GaN, Sc_Ga–V_N, charge +2, spin 1/2, about Cs symmetry, nucleus: Ga with 4 N at 1.92 to 2.00 Å, 6.04 Å from the atom with the most spin, mean of 2 alike
functional: PBEsol on HSE06 geometries
quadrupole coupling eQVzz/h of ⁶⁹Ga: 17.4 MHz
net spin on the atom (in its Voronoi cell): 0.004 electrons

beta-Ga2O3 [C2/m, monoclinic], Mg_Ga–Mg_Ga, charge 0, spin 1, on the Ga site with 4 O at a mean 1.84 Å and the Ga site with 6 O at a mean 2.00 Å, about C1 symmetry, nucleus: Ga with 4 O at 1.82 to 1.88 Å, 1.88 Å from the atom with the most spin
functional: DD-PBE0 on HSE06 geometries
quadrupole coupling eQVzz/h of ⁶⁹Ga: 27.5 MHz
net spin on the atom (in its Voronoi cell): -0.006 electrons

corundum (Al2O3), Cl_O–Ga_Al, charge 0, spin 1/2, about C1 symmetry, nucleus: Ga with 3 O at 1.90 to 2.03 Å and 1 Cl at 2.43 Å, part of the defect and with the most spin
functional: HSE06
remark: this charge is never the stable one
quadrupole coupling eQVzz/h of ⁶⁹Ga: 40.0 MHz
field-gradient asymmetry η: 0.64
net spin on the atom (in its Voronoi cell): 0.451 electrons
net s spin on the atom (in its PAW sphere): 0.412 electrons
net p spin on the atom (in its PAW sphere): 0.008 electrons
net d spin on the atom (in its PAW sphere): 0.009 electrons